Computed values

- Rb2PtAs2S6 in P-3: r2SCAN+rVV10 magnetic moment 0.0 μ_B/atom
- NiPd₂V in P4/mmm: r2SCAN magnetic moment 0.0 μ_B/atom